First-principles data

the reaction MoH(EtCp)2* → Mo(EtCp)2* + H* on Mo(110) was studied in harmonic transition-state theory on optB88-vdW//rev-vdW-DF2 (remark: the same calculation in rev-vdW-DF2 missed its lab check on barriers), where its lg(k_fwd/s⁻¹) at 200 °C equals 12.5, its lg(k_fwd/s⁻¹) at 300 °C equals 12.6, its lg(k_fwd/s⁻¹) at 400 °C equals 12.7 and its log10 of the site-normalized backward rate constant in s⁻¹ at unit coverages, 300 °C equals 10.4. the reaction Rh(CH2CHCHCH2)(Cp)* + O* → Rh(CH2CHCCH2)(Cp)* + OH* on Rh(211) was studied in harmonic transition-state theory on RPBE//rev-vdW-DF2, where its lg(kf/s⁻¹) at 200 °C, site-normalised, unit coverages equals -1.4, its lg(kf/s⁻¹) at 300 °C, site-normalised, unit coverages equals 1.0, its lg(kf/s⁻¹) at 400 °C, site-normalised, unit coverages equals 2.7 and its log10 of the site-normalized backward rate constant in s⁻¹ at unit coverages, 300 °C equals -5.9. Within harmonic transition-state theory on optB88-vdW//rev-vdW-DF2, the reaction SiN* → N* + Si* on Co/Si-terminated CoSi(100) (remark: the same calculation in rev-vdW-DF2 missed its lab check on barriers; the saddle has no imaginary mode on a rigid slab) is found to have a lg(k_fwd/s⁻¹) at 200 °C of 3.1, a lg(k_fwd/s⁻¹) at 300 °C of 4.8, a lg(k_fwd/s⁻¹) at 400 °C of 6.0 and a log10 of the site-normalized backward rate constant in s⁻¹ at unit coverages, 300 °C of 9.1. the reaction Ta(cyclo[CCHCHCHCH])* → Ta* + cyclo[CCHCHCHCH]* on N-terminated ε-TaN(10-11) was studied in harmonic transition-state theory on RPBE//rev-vdW-DF2 (remark: a much lower path may exist), where its lg(k_fwd/s⁻¹) at 200 °C equals -13.9, its lg(k_fwd/s⁻¹) at 300 °C equals -9.1, its lg(k_fwd/s⁻¹) at 400 °C equals -5.7 and its log10 of the site-normalized backward rate constant in s⁻¹ at unit coverages, 300 °C equals 2.3. the reaction Ir(Me-amd)* → Ir* + Me-amd* on Si-terminated IrSi(011) (axes b < a < c) (Me-amd: N,N'-dimethylacetamidinate) was studied in harmonic transition-state theory on rev-vdW-DF2 (remark: this method missed its lab check on barriers), where its lg(k_fwd/s⁻¹) at 200 °C equals 3.3, its lg(k_fwd/s⁻¹) at 300 °C equals 4.9, its lg(k_fwd/s⁻¹) at 400 °C equals 6.1 and its log10 of the site-normalized backward rate constant in s⁻¹ at unit coverages, 300 °C equals 8.1. *CH2CHCCH2O + *O → *CHCHCCH2O + *OH on Ru(10-11) was studied in harmonic transition-state theory on r²SCAN+rVV10//rev-vdW-DF2 (remark: the same calculation in rev-vdW-DF2 missed its lab check on barriers), where its lg(kf/s⁻¹) at 200 °C, site-normalised, unit coverages equals 0.3, its lg(kf/s⁻¹) at 300 °C, site-normalised, unit coverages equals 2.6, its lg(kf/s⁻¹) at 400 °C, site-normalised, unit coverages equals 4.2 and its log10 of the site-normalized backward rate constant in s⁻¹ at unit coverages, 300 °C equals 5.0. the dissociation NiF* → Ni* + F* on Ni/Si-terminated NiSi(111) was studied in harmonic transition-state theory on r²SCAN+rVV10//rev-vdW-DF2 (remark: the same calculation in rev-vdW-DF2 missed its lab check on barriers; a bond is so stretched that an adsorbate may be little more than its pieces; no saddle was found on the path), where its lg(k_fwd/s⁻¹) at 200 °C equals 13.0, its lg(k_fwd/s⁻¹) at 300 °C equals 13.1 and its lg(k_fwd/s⁻¹) at 400 °C equals 13.1. SiH2F_ad → SiH2_ad + F_ad on PtSi (011) (Si-terminated, axes b < a < c) was studied in harmonic transition-state theory on RPBE//rev-vdW-DF2, where its lg(k_fwd/s⁻¹) at 200 °C equals 3.1, its lg(k_fwd/s⁻¹) at 300 °C equals 4.6, its lg(k_fwd/s⁻¹) at 400 °C equals 5.7 and its log10 of the site-normalized backward rate constant in s⁻¹ at unit coverages, 300 °C equals 3.6. loss of one Br atom from adsorbed SiBr2Cl to the surface, forming SiBrCl* and Br*, on Si-terminated TaSi2(10-12) was studied in harmonic transition-state theory on optB88-vdW//rev-vdW-DF2 (remark: the same calculation in rev-vdW-DF2 missed its lab check on barriers), where its lg(k_fwd/s⁻¹) at 200 °C equals 10.9, its lg(k_fwd/s⁻¹) at 300 °C equals 11.2, its lg(k_fwd/s⁻¹) at 400 °C equals 11.4 and its log10 of the site-normalized backward rate constant in s⁻¹ at unit coverages, 300 °C equals 8.8. the elementary step CHNH2* → CNH2* + H* at the N/Ti-terminated (100) surface of TiN was studied in harmonic transition-state theory on optB88-vdW//rev-vdW-DF2 (remark: the same calculation in rev-vdW-DF2 missed its lab check on barriers), where its lg(k_fwd/s⁻¹) at 200 °C equals 1.2, its lg(k_fwd/s⁻¹) at 300 °C equals 3.4, its lg(k_fwd/s⁻¹) at 400 °C equals 4.9 and its log10 of the site-normalized backward rate constant in s⁻¹ at unit coverages, 300 °C equals 11.7. Within harmonic transition-state theory on optB88-vdW//rev-vdW-DF2, CH3C* dissociation into CH3* and C* on the Hf/N-terminated HfN(100) surface (remark: the same calculation in rev-vdW-DF2 missed its lab check on barriers; the program warned about an electronic state) is found to have a lg(k_fwd/s⁻¹) at 200 °C of 0.0, a lg(k_fwd/s⁻¹) at 300 °C of 2.3, a lg(k_fwd/s⁻¹) at 400 °C of 4.0 and a log10 of the site-normalized backward rate constant in s⁻¹ at unit coverages, 300 °C of -2.0. the reaction BH2Cl* → BHCl* + H* on Ir(111) was studied in harmonic transition-state theory on optB88-vdW//rev-vdW-DF2 (remark: the same calculation in rev-vdW-DF2 missed its lab check on barriers; only an estimate, as no saddle converged), where its lg(k_fwd/s⁻¹) at 200 °C equals 10.3, its lg(k_fwd/s⁻¹) at 300 °C equals 10.7, its lg(k_fwd/s⁻¹) at 400 °C equals 11.0, its log10 of the site-normalized backward rate constant in s⁻¹ at unit coverages, 300 °C equals 9.7 and its log₁₀ of the surface reaction probability per collision from the gas phase at 300 °C equals 0.0. the reaction Si3H8* → SiH3SiH2* + SiH3* on Si-terminated TiSi(210) (axes b < c < a) was studied in harmonic transition-state theory on optB88-vdW//rev-vdW-DF2 (remark: the same calculation in rev-vdW-DF2 missed its lab check on barriers; an adsorbate has partly split; it probably has a faster way to split), where its lg(k_fwd/s⁻¹) at 200 °C equals 9.5, its lg(k_fwd/s⁻¹) at 300 °C equals 10.0 and its lg(k_fwd/s⁻¹) at 400 °C equals 10.4. the fragmentation of surface-bound Al(CH3CH(CH2)CH3)3I into Al(CH3CH(CH2)CH3)2I and CH3CH(CH2)CH3 adsorbates on the aluminum-terminated (110) face of Al3Ta was studied in harmonic transition-state theory on optB88-vdW//rev-vdW-DF2 (remark: the same calculation in rev-vdW-DF2 missed its lab check on barriers; only an estimate, as no saddle converged), where its lg(k_fwd/s⁻¹) at 200 °C equals 6.2, its lg(k_fwd/s⁻¹) at 300 °C equals 7.2, its lg(k_fwd/s⁻¹) at 400 °C equals 7.9 and its log10 of the site-normalized backward rate constant in s⁻¹ at unit coverages, 300 °C equals 5.1. Within harmonic transition-state theory on r²SCAN+rVV10//rev-vdW-DF2, the decomposition of SiCl2N(CH3)2* to N(CH3)2* + SiCl2* on the Si-terminated (10-11) facet of hexagonal-phase MoSi2 (remark: the same calculation in rev-vdW-DF2 missed its lab check on barriers; no saddle was found on the path) is found to have a lg(k_fwd/s⁻¹) at 200 °C of 8.8, a lg(k_fwd/s⁻¹) at 300 °C of 9.8, a lg(k_fwd/s⁻¹) at 400 °C of 10.5 and a log10 of the site-normalized backward rate constant in s⁻¹ at unit coverages, 300 °C of 6.8. Within harmonic transition-state theory on r²SCAN+rVV10//rev-vdW-DF2, the reaction Ni(dmap)2* + H* → Ni(dmap)* + Hdmap* on Al/Ni-terminated NiAl(110) (Hdmap: 1-dimethylamino-2-propanol, dmap: 1-dimethylamino-2-propoxide) (remark: the same calculation in rev-vdW-DF2 missed its lab check on barriers; a lower path, on which other bonds change too, may exist; only an estimate, as no saddle converged) is found to have a lg(kf/s⁻¹) at 200 °C, site-normalised, unit coverages of 3.1, a lg(kf/s⁻¹) at 300 °C, site-normalised, unit coverages of 5.0, a lg(kf/s⁻¹) at 400 °C, site-normalised, unit coverages of 6.4 and a log10 of the site-normalized backward rate constant in s⁻¹ at unit coverages, 300 °C of 4.6. the ligand-loss step Al(N(CH3)2)3I(ad) → Al(N(CH3)2)2I(ad) + N(CH3)2(ad) on the Al/Sc-terminated Al3Sc(111) slab was studied in harmonic transition-state theory on optB88-vdW//rev-vdW-DF2 (remark: the same calculation in rev-vdW-DF2 missed its lab check on barriers), where its lg(k_fwd/s⁻¹) at 200 °C equals 6.6, its lg(k_fwd/s⁻¹) at 300 °C equals 7.8, its lg(k_fwd/s⁻¹) at 400 °C equals 8.7 and its log10 of the site-normalized backward rate constant in s⁻¹ at unit coverages, 300 °C equals 5.3. Within harmonic transition-state theory on rev-vdW-DF2, the surface reaction CNH_ads → NH_ads + C_ads at the Si-terminated (10-12) surface of NbSi2 (remark: this method missed its lab check on barriers) is found to have a lg(k_fwd/s⁻¹) at 200 °C of 0.2, a lg(k_fwd/s⁻¹) at 300 °C of 2.6 and a lg(k_fwd/s⁻¹) at 400 °C of 4.2. Within harmonic transition-state theory on rev-vdW-DF2, loss of one H atom from adsorbed CH3CHCH2 to the surface, forming CH3CCH2* and H*, on Al-terminated RuAl(100) (remark: this method missed its lab check on barriers) is found to have a lg(k_fwd/s⁻¹) at 200 °C of 3.1, a lg(k_fwd/s⁻¹) at 300 °C of 4.7, a lg(k_fwd/s⁻¹) at 400 °C of 5.9, a log10 of the site-normalized backward rate constant in s⁻¹ at unit coverages, 300 °C of 7.2 and a log₁₀ of the surface reaction probability per collision from the gas phase at 300 °C of -5.1. the reaction IrCp(CO)* → Ir(Cp)* + CO* on Al/Ir-terminated IrAl(110) was studied in harmonic transition-state theory on rev-vdW-DF2 (remark: this method missed its lab check on barriers), where its lg(k_fwd/s⁻¹) at 200 °C equals 11.3, its lg(k_fwd/s⁻¹) at 300 °C equals 11.5, its lg(k_fwd/s⁻¹) at 400 °C equals 11.7 and its log10 of the site-normalized backward rate constant in s⁻¹ at unit coverages, 300 °C equals 7.8. the reaction Si3H8* + Cl* → SiH3SiH2SiH2* + HCl* on Si-terminated ZrSi2(021) (axes c < a < b) was studied in harmonic transition-state theory on r²SCAN+rVV10//rev-vdW-DF2 (remark: the same calculation in rev-vdW-DF2 missed its lab check on barriers; a pose with a barely broken bond is lower; a lower minimum lies just before the saddle; probably too high; only an estimate, as no saddle converged; further bonds break past the saddle), where its lg(kf/s⁻¹) at 200 °C, site-normalised, unit coverages equals 6.1, its lg(kf/s⁻¹) at 300 °C, site-normalised, unit coverages equals 7.5 and its lg(kf/s⁻¹) at 400 °C, site-normalised, unit coverages equals 8.5. the reaction W((CH3)3CN)2(N(CH3)2)2* → W((CH3)3CN)2(CH3NCH2)(N(CH3)2)* + H* on Si-terminated tetragonal WSi2(112) was studied in harmonic transition-state theory on optB88-vdW//rev-vdW-DF2 (remark: the same calculation in rev-vdW-DF2 missed its lab check on barriers), where its lg(k_fwd/s⁻¹) at 200 °C equals -4.6, its lg(k_fwd/s⁻¹) at 300 °C equals -1.5, its lg(k_fwd/s⁻¹) at 400 °C equals 0.8, its log10 of the site-normalized backward rate constant in s⁻¹ at unit coverages, 300 °C equals -5.9 and its log₁₀ of the surface reaction probability per collision from the gas phase at 300 °C equals -0.5. the elementary step CH3NCH* → CH3NC* + H* on the Al-terminated (110) surface of γ-TiAl was studied in harmonic transition-state theory on optB88-vdW//rev-vdW-DF2 (remark: the same calculation in rev-vdW-DF2 missed its lab check on barriers), where its lg(k_fwd/s⁻¹) at 200 °C equals 11.5, its lg(k_fwd/s⁻¹) at 300 °C equals 11.9, its lg(k_fwd/s⁻¹) at 400 °C equals 12.1 and its log10 of the site-normalized backward rate constant in s⁻¹ at unit coverages, 300 °C equals 7.4. Within harmonic transition-state theory on r²SCAN+rVV10//rev-vdW-DF2, the reaction CHC(CH)NCH* → CHCCH* + HCN* on Si-terminated CoSi2(111) (remark: the same calculation in rev-vdW-DF2 missed its lab check on barriers) is found to have a lg(k_fwd/s⁻¹) at 200 °C of 5.0, a lg(k_fwd/s⁻¹) at 300 °C of 6.4, a lg(k_fwd/s⁻¹) at 400 °C of 7.4 and a log10 of the site-normalized backward rate constant in s⁻¹ at unit coverages, 300 °C of 5.2. Ti(CH3C(CH2)CH3)Cl3* → TiCl3* + CH3C(CH2)CH3* on the Al-terminated Al3Ti(110) surface was studied in harmonic transition-state theory on rev-vdW-DF2 (remark: this method missed its lab check on barriers; the barrier may be far too high, as the path may not begin at the reactant's lowest pose), where its lg(k_fwd/s⁻¹) at 200 °C equals 7.3, its lg(k_fwd/s⁻¹) at 300 °C equals 8.5, its lg(k_fwd/s⁻¹) at 400 °C equals 9.3 and its log10 of the site-normalized backward rate constant in s⁻¹ at unit coverages, 300 °C equals 7.5. Within harmonic transition-state theory on rev-vdW-DF2, the reaction CH3N(C)CH2C* + O* → CH3N(C)CHC* + OH* on Ni(111) (remark: this method missed its lab check on barriers) is found to have a lg(kf/s⁻¹) at 200 °C, site-normalised, unit coverages of 2.7, a lg(kf/s⁻¹) at 300 °C, site-normalised, unit coverages of 4.5, a lg(kf/s⁻¹) at 400 °C, site-normalised, unit coverages of 5.7 and a log10 of the site-normalized backward rate constant in s⁻¹ at unit coverages, 300 °C of 5.5. Within harmonic transition-state theory on RPBE//rev-vdW-DF2, CH3O(a) → CH3(a) + O(a) on the Co(0001) facet is found to have a lg(k_fwd/s⁻¹) at 200 °C of -1.7, a lg(k_fwd/s⁻¹) at 300 °C of 0.9, a lg(k_fwd/s⁻¹) at 400 °C of 2.8 and a log10 of the site-normalized backward rate constant in s⁻¹ at unit coverages, 300 °C of -1.8. CH2C(a) → CHC(a) + H(a) on the Pt(111) facet was studied in harmonic transition-state theory on RPBE//rev-vdW-DF2, where its lg(k_fwd/s⁻¹) at 200 °C equals -2.0, its lg(k_fwd/s⁻¹) at 300 °C equals 0.7, its lg(k_fwd/s⁻¹) at 400 °C equals 2.7 and its log10 of the site-normalized backward rate constant in s⁻¹ at unit coverages, 300 °C equals 7.8.